Simulation summary

[r2SCAN with a full core hole] a-InGaZnO4 obtained at a quenching rate of 3 K ps⁻¹, O atom (neighbours Zn at 1.88 Å (which has 4 O), Ga at 1.91 Å (5 O), In at 2.09 Å (6 O)), defect-free, quenched sample 3, 1 eV broadening, energy scale calibrated to ZnO's measured peak (remark: such values missed their lab check; a learned potential made the glass): onset energy of the oxygen K-edge NEXAFS spectrum at the 0.25 Mb level = 531.87 eV, O K-edge absorption centroid position in the 528–548 eV window = 538.57 eV, O K-edge XAS peak position (1st of 2 peaks) = 534.0 eV, energy of the 2nd of 2 peaks in the O K-edge XANES = 536.5 eV
[r2SCAN+rVV10] a-SiO2 with F at an areal density of 4.1 × 10¹⁴ cm⁻², etch step (*O)2SiF2 + CF3(g) → (*O)SiF2(CF3) + *O• (CF3• breaking the Si-O back bond, from the Si side), at a site with one Si that starts bonded to F at 1.56, F at 1.58, O at 1.60 and O at 1.61 Å, whose 1.61 Å bond breaks, 1.45 nm² cell (remark: not checked against measurements; one patch of a glass that a learned potential made; one site of one small amorphous model; the surface is metastable, as it has a lower form): reactant adsorption energy (negative if bound) = -0.19 eV, energy of the product state with respect to the non-interacting reactants = 2.47 eV, product energy relative to the separated reactants at the best site found = 2.39 eV
[r2SCAN ΔSCF on r2SCAN+rVV10 geometries] hydroxyl-covered monoclinic HfO2(-111) with OH densities of 2.3 nm⁻² (terminal) and 2.3 nm⁻² (bridging), Cl atom (bonded to Ta; Cl-Ta 2.32 Å; one of 2 alike) of intact adsorbed TaCl5, coverage 0.76 per nm² (remark: its lab check passed, but had no case like this; a bond of the surface opens): Cl 2p3/2 BE (vs. E_vac of the adsorbate-free surface, one-point calibration to experiment) = 204.07 eV
[harmonic transition-state theory on rev-vdW-DF2] reaction Ru(chd)* → Ru* + chd* on Ru(0001) precovered with 1.9 C6H6 per nm², 1.59 nm² cell, chd: 1,3-cyclohexadiene (remark: this method missed its lab check on clean surfaces' barriers; the saddle is mainly another motion than the bond's breaking): lg(k_fwd/s⁻¹) at 200 °C = -12.3, lg(k_fwd/s⁻¹) at 300 °C = -8.1, lg(k_fwd/s⁻¹) at 400 °C = -5.1, log10 of the reverse reaction rate per site in s⁻¹ at unit coverages and 300 °C = -4.2
[r2SCAN+rVV10] clean Si(001)-(2×1) surface, band of the Si-B stretch of BH2 bonded to Si (mixed with the motion of the slab's own bonds; one mode per cell) at the reacting site after the step BH3(g) → BH2* + H* (at the two atoms of one dimer (bare Si and bare Si)), 2.4 nm² cell (remark: not checked against measurements; this method's intensities are noisy on Si and Ge, and weak ones by twofold or more; the product may have lower forms): infrared intensity per cell for polarization perpendicular to the surface = 0.9 km/mol